DFT results

At the optB86b-vdW on r2SCAN geometries level, Cd diffusing by the vacancy mechanism in Ti$_2$CN [I4$_1$/amd] (ordered alloy, substitutional on the Ti site, paired with a Ti vacancy) (remark: not checked against measurements; activation energies built on it missed their lab check) shows a migration barrier (in all three dimensions) of 4.19 eV and a top of the highest hop in which the guest moves (above the lowest guest-vacancy pair) of 1.44 eV. According to r2SCAN, an O atom (neighbours In at 2.03 Å (which has 5 O), In at 2.12 Å (5 O), In at 2.16 Å (5 O); 2.71 Å from the defect) at an O vacancy holding one H (charge +1; as H on metal; the missing O was bonded to 3 In; nearest metals In at 2.1 Å, In at 2.3 Å, In at 2.5 Å, In at 3.1 Å and In at 3.2 Å) in amorphous 4:1:1 indium-gallium-zinc oxide (remark: such values missed their lab check; a learned potential made the glass) has a quadrupole coupling C_Q of ¹⁷O of 5.28 MHz and a field-gradient asymmetry η of 0.42. According to r2SCAN on r2SCAN+rVV10 geometries, a C atom (in C5H5; bonded to H and 2 C, and to Al of the surface) of the adsorbed product of the step RuCp2 → Ru(C5H5)* + C5H5* on bare Al(111) (coverage 0.91 per nm²) (remark: the product may have lower forms) has a Bader charge of C (ground state) of -0.30 e, a Bader charge of C (with the core hole, counting its charge) of -1.36 e and an adsorbate's gain of Bader electrons with the core hole (which overstates the charge transfer) of 0.56. According to PBEsol on r2SCAN geometries, the recoil ejection of F from the surface of GaN(0001), with three F for every four top Ga atoms (kick along the outward normal to the F atom, which has 2 F-Ga bonds to the surface and lies 0.50 Å below the highest atom, 1.05 nm² cell at 0 K) (remark: not checked against measurements) has a frozen-atom removal energy (to take neutral F far away with every atom frozen) of 6.03 eV. At the r2SCAN level, Al$_{0.75}$Sc$_{0.25}$N in the layered hexagonal phase constrained to stay flat, with P replacing 4.17% of the anions (fully relaxed, single Al$_{36}$Sc$_{12}$P$_2$N$_{46}$ SQS) (remark: not checked against measurements) shows a lattice constant a of 3.422 Å and a lattice constant c of 4.345 Å. At the HSE06 on r2SCAN+rVV10 geometries level, monoclinic P21/c Hf$_{0.5}$Zr$_{0.5}$O$_2$ co-doped with Mg (6.25%) and Nb (12.5%) on the cation sublattice (fully relaxed, single Hf$_{13}$Zr$_{13}$Nb$_4$Mg$_2$O$_{64}$ SQS) (remark: not checked against measurements) shows a highest filled level relative to the polar Pca21 phase's (aligned at the anions) of -0.15 eV and a lowest empty level relative to the polar Pca21 phase's (aligned at the anions) of 0.03 eV. According to r2SCAN+rVV10, initially bare Nb(110), after adsorbing 9.8 I per nm² (0.92 nm² cell) (remark: a rebuilt layer, which a real surface needn't reach; from a provisional projection) has a mean ICOHP of the intact back bonds to Nb before the modification (surface Nb bonded to 1 I of the added atoms) of -2.03 eV and a mean ICOHP of the intact back bonds to Nb after the modification (surface Nb bonded to 1 I of the added atoms) of -1.97 eV. At the HSE06 level, a Si atom (bonded to 4 N at 1.72 Å; 2.3 Å from the defect's centre; 1.0 Å into the amorphous Si3N4 from the interface) at interstitial H (charge 0; spin moment 1 μB; 0.3 Å into the Si from the interface) in a stack of Si(001)–Si$_3$N$_4$ interface (remark: one small model of the interface; the H stays a proton, with its electrons on the stack's own atoms) shows an intrinsic-atomic-orbital (IAO) charge of Si (ground state) of 1.47 e.